Computed values

DD-PBE0 gives interstitial O in amorphous In-Ga-Zn-O with an In:Ga:Zn atomic ratio of 4:1:1 (at a site where it rests at charge 0 as a peroxide ion, with O bonded to Ga at 2.00 Å, In at 2.26 Å, Zn at 2.30 Å, and O bonded to Zn at 1.99 Å, Ga at 2.03 Å, In at 2.28 Å) (remark: a learned potential made the glass; not checked against measurements, and a related check on crystals missed; one site in one model; includes a lasting rearrangement of the glass) a transition level below conduction band (0/-2) of 1.37 eV and a transition level above valence band (0/-2) of 1.74 eV.
DD-PBE0 predicts that O_i in a-In-Ga-O (In:Ga = 3:1) (where at net charge 0 the defect is a peroxide dumbbell, its two O ends bound to In at 2.09/2.23 Å and 2.20/2.22 Å respectively) (remark: a learned potential made the glass; not checked against measurements, and a related check on crystals missed; a single hole may be bound too weakly; one site in one model) has a transition level below conduction band (-1/-2) of 1.36 eV.
DD-PBE0 predicts that F on O's site in amorphous In-Ga-Zn oxide (In:Ga:Zn = 1:3:2) (at an O site originally bonded to Ga at 1.85 Å, Ga at 1.87 Å, Ga at 1.89 Å) (remark: a learned potential made the glass; not checked against measurements; one site in one model; one of its charges may have a lower form; the ion has left its site, so it's more like an interstitial near a neutral vacancy) has a transition level below conduction band (+1/-1) of 0.23 eV.
r2SCAN gives F on O's site in amorphous Ga-Zn oxide (Ga:Zn = 1:2) (mean over sites) (remark: a learned potential made the glass; not checked against measurements; some of its traps are shallow in r2SCAN, and may ionise in a larger cell) a transition level below conduction band (+1/-1) of -0.59 eV.
r2SCAN+rVV10 + SOC predicts that Cl on N's site beside Cl on N's site in free-standing monolayer h-BN (remark: the conduction band edge is a weakly bound state; such values missed their lab check) has a transition level below conduction band (+1/0) of 5.69 eV.
r2SCAN gives the Cl dopant at the O site of amorphous Ga-Zn-O with cation ratio Ga:Zn = 1:5 (on a threefold-coordinated O site with Ga (1.80, 1.82 Å) and Zn (1.96 Å) neighbors in the pristine host) (remark: a learned potential made the glass; not checked against measurements; one site in one model; one of its charges may have a lower form; the ion has left its site, so it's more like an interstitial near a neutral vacancy; includes a lasting rearrangement of the glass) a transition level below conduction band (+1/-1) of -0.74 eV.
HSE06 (relaxed in HSE06) gives interstitial O in amorphous In-Ga-Zn oxide (In:Ga:Zn = 1:2:1) (at a site where it rests at charge 0 as a peroxide ion, with O bonded to Ga at 1.91 Å, Zn at 1.94 Å, and O bonded to Ga at 1.87 Å) (remark: a learned potential made the glass; not checked against measurements, and a related check on crystals missed; one site in one model; includes a lasting rearrangement of the glass) a transition level below conduction band (-1/-2) of 1.45 eV, a transition level above valence band (0/-2) of 1.59 eV and a transition level above valence band (-1/-2) of 1.37 eV.
DD-PBE0 gives an interstitial O2 molecule in amorphous Ga-Zn oxide (Ga:Zn = 5:1) (at a site beside a void where it rests at charge 0 as a triplet O2 molecule, with O bonded to no metal, and O bonded to no metal) (remark: a learned potential made the glass; not checked against measurements, and a related check on crystals missed; one site in one model) a transition level below conduction band (0/-2) of 1.57 eV and a transition level below conduction band (0/-1) of 1.76 eV.
DD-PBE0 gives an O vacancy in amorphous In-Ga oxide (In:Ga = 1:5) (mean over sites) (remark: a learned potential made the glass; not checked against measurements) a transition level below conduction band (+2/0) of 0.59 eV.
r2SCAN+rVV10 predicts that substitutional defect Pd_Mo in an unsupported 2H-MoS₂ sheet one monolayer thick (remark: such values missed their lab check) has a transition level below conduction band (0/-1) of 0.40 eV.
DD-PBE0 predicts that H_i in a-In-Sn-O (In:Sn = 9:1) (sample mean) (remark: a learned potential made the glass; not checked against measurements) has a transition level below conduction band (+1/-1, between each charge's most stable site, counting only the hydride at -1) of -1.20 eV.
r2SCAN gives H_i in a-In-Ta-O (In:Ta = 5:1) (mean of the values at the individual sites) (remark: a learned potential made the glass; not checked against measurements; the RPA puts such levels lower in energy; single trapped electrons weren't searched, and may be lower in hybrids) a transition level below conduction band (+1/-1, counting only the hydride at -1) of -0.99 eV.